Computed values

At the HSE level, silicon dangling bond with two Si neighbors and one O neighbor, near the interface between Si(001) and Al₂O₃ (0.6 Å deep in Si, interface 1, top Al₂O₃/Si(001) interface) (remark: one site in one model; this method failed its lab check) shows a U_eff (q = 0) of 0.36 eV.

At the HISS level, a Si dangling bond (backed by three Si, a centre of the Pb family) near the interface of SiO₂ on Si(001), model 3 (0.9 Å from interface 1 on the Si side) (remark: one site in one model; the same calculation in HSE06 failed its lab check) shows a U_eff (q = 0) of 1.12 eV.

According to HSE, N occupying the oxygen site in a-InGaZnO₄ (mean across 3 sites, local environment of the replaced O: 2 × Ga + 1 × Zn) (remark: a learned potential made the glass; not checked against measurements, and a related check on crystals missed; a single hole may be bound too weakly) has an effective two-electron correlation energy (U_eff) of 0.18 eV.

At the HISS level, an N vacancy near the interface of SiO2 on Si3N4 (6.2 Å into the amorphous Si3N4 from interface 2, at a site bonded to 3 Si) (remark: one site in one model; a nearby site is lower; a lower state of another sort isn't counted; includes a wider rearrangement of the stack; not converged with the cell's size; the same calculation in HSE06 missed its lab check) shows a U_eff (q = +2) of -0.11 eV.

At the HSE06 (relaxed in HSE06) level, a peroxide defect formed by hole self-trapping (charge state +2) in amorphous In-Ga-Zn-O (In:Ga:Zn = 2:1:3) (localized within a few Å of an O site at the valence band maximum, originally coordinated by one Zn (1.93 Å) and two In (2.04, 2.07 Å)) (remark: a learned potential made the glass; not checked against measurements, and a related check on crystals missed; one site in one model) shows an effective two-electron correlation energy (U_eff) of -0.25 eV.

At the HSE level, missing N atom near the interface of a Si₃N₄ film on Si(001) (3.2 Å from interface 1 in a-Si₃N₄, coordinated by 3 Si) (remark: one site in one model; the defect moves or rebonds away from this site; this method missed its lab check) shows a U_eff (q = 0) of -0.23 eV.

According to HSE06 (relaxed in HSE06), a-Ga-Zn-O (Ga:Zn = 1:2) containing an O_i defect (site that forms a peroxide in charge state 0, with one O bonded to Ga at 1.89 Å and Zn at 2.03 Å and the other to Zn at 2.05, 2.23 and 2.24 Å) (remark: a learned potential made the glass; not checked against measurements, and a related check on crystals missed; one site in one model) has an effective two-electron correlation energy (U_eff) of -0.26 eV.

According to DD-PBE0, nitrogen substituting for oxygen in amorphous indium gallium oxide with In:Ga = 2:1 (where the host O had one 1.81 Å bond to Ga and two bonds to In of 2.14 and 2.28 Å) (remark: a learned potential made the glass; not checked against measurements, and a related check on crystals missed; a single hole may be bound too weakly; one site in one model) has an effective two-electron correlation energy (U_eff) of 0.68 eV.

At the r²SCAN level, V_N defect in the interface region of SiO₂ on GaN(11̄00) (in GaN, 4.4 Å from interface 2, bonded to 4 Ga atoms) (remark: one site in one model; the same calculation in HSE06 missed its lab check) shows a U_eff (q = +2) of 0.01 eV, a U_eff (q = +1) of 2.49 eV and a U_eff (q = 0) of 0.25 eV.

According to TASK, V_O near the a-Al₂O₃/a-InGaZnO₄ interface (site with 2 In and 2 Zn neighbors in amorphous InGaZnO₄, 5.1 Å away from interface 2) (remark: one site in one model; includes a wider rearrangement of the stack; not converged with the cell's size; a lower structure may be missing; the same calculation in HSE06 missed its lab check) has a U_eff (q = +1) of -1.47 eV.

At the TASK level, an interstitial C defect in the near-interface region of a SiO₂/4H-SiC(112̄0) stack (defect bonded to 2 O and 1 Si at q = +2 and to 1 O and 2 Si at q = -2, located in amorphous SiO₂ 4.7 Å from interface 1) (remark: one site in one model; includes a wider rearrangement of the stack; not converged with the cell's size; the same calculation in HSE06 missed its lab check) shows a U_eff (q = -1) of 0.22 eV.

According to HISS, hydrogen interstitial near the heterointerface of an amorphous Al₂O₃ film on amorphous InGa₃Zn₂O₈ (within amorphous Al₂O₃, 2.4 Å off interface 2, attached to 1 O in charge state q = +1, to 2 Al in charge state q = -1) (remark: one site in one model; the same calculation in HSE06 missed its lab check) has a U_eff (q = 0) of -3.72 eV.